Simulation summary

An O atom (bonded to 2 Ga and 1 Zn; 3.04 Å from the defect) at an O vacancy holding two H (charge 0; as two H on metals; the missing O was bonded to 1 Ga and 3 Zn; nearest metals Ga at 1.9 Å, Zn at 2.0 Å, Zn at 2.0 Å, Zn at 2.3 Å and Ga at 3.4 Å) in a-InGaZnO (In:Ga:Zn = 1:3:6) was studied in HSE06 on r2SCAN geometries (remark: such values missed their lab check; a learned potential made the glass), where its quadrupole coupling C_Q of ¹⁷O equals 4.90 MHz.
An O atom (bonded to 1 In and 2 Ga; to 2 In and 2 Ga without the defect; 3.39 Å from the defect) at an O vacancy holding one H (charge -1; as H on metal; the missing O was bonded to 1 In, 1 Ga and 1 Zn; nearest metals In at 2.0 Å, Zn at 2.0 Å, Ga at 2.0 Å, Ga at 3.0 Å and Zn at 3.7 Å) in InGaZnO4 (amorphous, low density, 4.75 g/cm³) was studied in HSE06 on r2SCAN geometries (remark: such values missed their lab check; a learned potential made the glass; it may ionize in a larger cell; metals trap two of the electrons, and in HSE06 such forms are almost never as stable as charge +1), where its quadrupole coupling C_Q of ¹⁷O equals 5.01 MHz.
An O atom (bonded to 1 In, 1 Ga and 1 Zn; 3.54 Å from the defect) at interstitial H (charge +1; as a hydroxyl; nearest metals Zn at 2.5 Å, Zn at 2.5 Å, Zn at 2.5 Å, Ga at 3.2 Å and Ga at 3.2 Å) in a-InGaZnO (In:Ga:Zn = 1:2:1) was studied in LAK on r2SCAN geometries (remark: such values missed their lab check; a learned potential made the glass), where its quadrupole coupling C_Q of ¹⁷O equals 4.64 MHz.
An O atom (bonded to 2 In and 1 Ga at 1.84 to 2.21 Å) in amorphous In-Ga oxide (In:Ga = 2:1) (defect-free, quenched sample 2) was studied in r²SCAN (remark: such values missed their lab check; a learned potential made the glass), where its quadrupole coupling C_Q of ¹⁷O equals 6.07 MHz and its field-gradient asymmetry η equals 0.39.
An O atom (bonded to 1 In and 2 Ga; 3.48 Å from the defect) at an O vacancy (charge 0; the missing O was bonded to 1 In and 3 Ga; nearest metals In at 1.8 Å, Ga at 1.9 Å, Ga at 2.3 Å, Ga at 2.3 Å and Ga at 3.2 Å) in amorphous In-Ga oxide (In:Ga = 1:2) was studied in HSE06 on r2SCAN geometries (remark: such values missed their lab check; a learned potential made the glass), where its quadrupole coupling C_Q of ¹⁷O equals 4.77 MHz.
An O atom (bonded to 1 In, 1 Ga and 2 Zn; 2.48 Å from the defect) at an O vacancy holding two H (charge 0; as two H on metals; the missing O was bonded to 2 In and 2 Ga; nearest metals Ga at 1.7 Å, Ga at 2.2 Å, In at 2.4 Å, In at 2.4 Å and Zn at 3.6 Å) in a-InGaZnO (In:Ga:Zn = 4:2:3) was studied in HSE06 on r2SCAN geometries (remark: such values missed their lab check; a learned potential made the glass), where its quadrupole coupling C_Q of ¹⁷O equals 4.48 MHz.
An O atom (bonded to 2 In and 1 Ga at 1.83 to 2.13 Å) (the higher in coupling of 2 such) in amorphous In-Ga-Zn oxide (In:Ga:Zn = 10:1:1) (defect-free, quenched sample 1) was studied in LAK on r2SCAN geometries (remark: such values missed their lab check; a learned potential made the glass), where its quadrupole coupling C_Q of ¹⁷O equals 4.26 MHz.
An O atom (bonded to 1 In, 1 Ga and 1 Zn; 2.66 Å from the defect) at interstitial H (charge -1; as a hydroxyl; nearest metals Zn at 2.4 Å, Ga at 2.9 Å, In at 2.9 Å, In at 2.9 Å and In at 3.0 Å) in amorphous In-Ga-Zn oxide (In:Ga:Zn = 2:1:1) was studied in HSE06 on r2SCAN geometries (remark: such values missed their lab check; a learned potential made the glass; it may ionize in a larger cell; metals trap two of the electrons, and in HSE06 such forms are almost never as stable as charge +1), where its quadrupole coupling C_Q of ¹⁷O equals 5.82 MHz.
Within HSE06 on r2SCAN geometries, an O atom (bonded to 2 Ga and 1 Zn; 3.54 Å from the defect) at interstitial H (charge -1; as a hydroxyl; nearest metals Ga at 2.4 Å, Zn at 2.5 Å, Zn at 2.5 Å, Zn at 2.7 Å and Ga at 2.7 Å) in a-InGaZnO (In:Ga:Zn = 1:3:2) (remark: such values missed their lab check; a learned potential made the glass; metals trap two of the electrons, and in HSE06 such forms are almost never as stable as charge +1; includes a lasting rearrangement of the glass) is found to have a quadrupole coupling C_Q of ¹⁷O of 4.76 MHz.
An O atom (bonded to 1 In, 1 Ga and 1 Zn; 2.82 Å from the defect) at an O vacancy holding one H (charge -1; as H on metal; the missing O was bonded to 2 In, 1 Ga and 1 Zn; nearest metals In at 2.1 Å, Zn at 2.1 Å, Ga at 2.1 Å, In at 2.2 Å and Zn at 3.3 Å) in amorphous In-Ga-Zn oxide (In:Ga:Zn = 2:1:3) was studied in r²SCAN (remark: such values missed their lab check; a learned potential made the glass; metals trap two of the electrons, and in HSE06 such forms are almost never as stable as charge +1; includes a lasting rearrangement of the glass; the sign means little, as η is near 1), where its quadrupole coupling C_Q of ¹⁷O equals -2.69 MHz and its field-gradient asymmetry η equals 0.96.
Within r²SCAN, an O atom (bonded to 3 In and 1 Zn; 3.68 Å from the defect) (the lower in coupling of 2 such) at interstitial H (charge -1; as a hydroxyl; nearest metals Zn at 2.3 Å, In at 2.4 Å, In at 2.7 Å, In at 2.8 Å and In at 3.0 Å) in a-InGaZnO (In:Ga:Zn = 3:1:2) (remark: such values missed their lab check; a learned potential made the glass; metals trap two of the electrons, and in HSE06 such forms are almost never as stable as charge +1; includes a lasting rearrangement of the glass) is found to have a quadrupole coupling C_Q of ¹⁷O of -2.71 MHz and a field-gradient asymmetry η of 0.80.
Within r²SCAN, an O atom (bonded to 4 Zn; 2.18 Å from the defect) at an O vacancy (charge 0; the missing O was bonded to 1 In, 1 Ga and 2 Zn; nearest metals Zn at 1.6 Å, In at 1.9 Å, Zn at 2.3 Å, Ga at 2.5 Å and Zn at 3.2 Å) in a-InGaZnO (In:Ga:Zn = 1:1:2) (remark: such values missed their lab check; a learned potential made the glass; it may ionize in a larger cell; includes a lasting rearrangement of the glass) is found to have a quadrupole coupling C_Q of ¹⁷O of 1.53 MHz and a field-gradient asymmetry η of 0.47.
An O atom (bonded to 2 Ga and 1 Zn at 1.84 to 1.95 Å) in a-InGaZnO (In:Ga:Zn = 2:2:1) (quenched structure 8, no defects) was studied in r2SCAN with semicore states (remark: such values missed their lab check; a learned potential made the glass), where its quadrupole coupling C_Q of ¹⁷O equals 5.14 MHz.
Within LAK on r2SCAN geometries, an O atom (bonded to 3 Ga; to 4 Ga without the defect; 3.76 Å from the defect) at an O vacancy (charge 0; the missing O was bonded to 3 Ga; nearest metals Ga at 1.7 Å, Ga at 1.9 Å, Ga at 3.1 Å, Ga at 3.2 Å and Ga at 3.7 Å) in Ga2O3 in the amorphous phase (remark: such values missed their lab check; a learned potential made the glass; includes a lasting rearrangement of the glass) is found to have a quadrupole coupling C_Q of ¹⁷O of 3.54 MHz.
An O atom (bonded to 1 In and 3 Zn; 3.52 Å from the defect) at an O vacancy holding one H (charge -1; as H on metal; the missing O was bonded to 1 In and 3 Zn; nearest metals Zn at 1.5 Å, Zn at 2.0 Å, Zn at 2.1 Å, In at 2.1 Å and In at 3.5 Å) in amorphous In-Zn oxide (In:Zn = 1:3) was studied in HSE06 on r2SCAN geometries (remark: such values missed their lab check; a learned potential made the glass; it may ionize in a larger cell; metals trap two of the electrons, and in HSE06 such forms are almost never as stable as charge +1), where its quadrupole coupling C_Q of ¹⁷O equals -1.38 MHz.
Within r2SCAN with semicore states, an O atom (bonded to 3 In and 1 Ga at 1.89 to 2.23 Å) in amorphous In-Ga-Zn oxide (In:Ga:Zn = 4:1:1) (defect-free, quenched sample 3) (remark: such values missed their lab check; a learned potential made the glass) is found to have a quadrupole coupling C_Q of ¹⁷O of -1.93 MHz.
An O atom (bonded to 3 In and 1 Zn; 2.64 Å from the defect) at interstitial H (charge -1; as H on metal; nearest metals In at 1.9 Å, Zn at 1.9 Å, Zn at 2.4 Å, In at 2.5 Å and Ga at 3.2 Å) in a-InGaZnO (In:Ga:Zn = 5:1:6) was studied in HSE06 on r2SCAN geometries (remark: such values missed their lab check; a learned potential made the glass; usually not the lowest form at this charge; the sign means little, as η is near 1), where its quadrupole coupling C_Q of ¹⁷O equals -2.59 MHz.
An O atom (neighbours Zn at 1.81 Å (which has 3 O), Zn at 1.98 Å (4 O), Zn at 2.01 Å (4 O); 3.54 Å from the defect) at interstitial H (charge -1; as H on metal; nearest metals Zn at 1.6 Å, Zn at 1.8 Å, Zn at 2.6 Å, Ga at 2.9 Å and Zn at 3.2 Å) in non-crystalline Ga-Zn oxide of metal composition Ga:Zn = 1:5 was studied in r²SCAN (remark: such values missed their lab check; a learned potential made the glass; usually not the lowest form at this charge; the sign means little, as η is near 1), where its quadrupole coupling C_Q of ¹⁷O equals 3.22 MHz and its field-gradient asymmetry η equals 0.93.
An O atom (bonded to 2 In, 1 Ga and 1 Zn at 1.98 to 2.20 Å) in amorphous In-Ga-Zn oxide (In:Ga:Zn = 3:1:1) (defect-free, quenched sample 1) was studied in LAK on r2SCAN geometries (remark: such values missed their lab check; a learned potential made the glass), where its quadrupole coupling C_Q of ¹⁷O equals -1.43 MHz.
An O atom (bonded to 4 In; 3.49 Å from the defect) at an O vacancy (charge 0; the missing O was bonded to 3 In and 1 Ga; nearest metals Ga at 1.6 Å, In at 1.9 Å, In at 2.4 Å, In at 2.5 Å and In at 3.7 Å) in non-crystalline In-Ga oxide of metal composition In:Ga = 3:1 was studied in r²SCAN (remark: such values missed their lab check; a learned potential made the glass), where its quadrupole coupling C_Q of ¹⁷O equals 1.69 MHz and its field-gradient asymmetry η equals 0.87.
Within HSE06 on r2SCAN geometries, an O atom (bonded to 1 In and 3 Zn at 1.90 to 2.15 Å) in non-crystalline In-Zn oxide of metal composition In:Zn = 1:2 (quenched structure 1, no defects) (remark: such values missed their lab check; a learned potential made the glass) is found to have a quadrupole coupling C_Q of ¹⁷O of -2.77 MHz.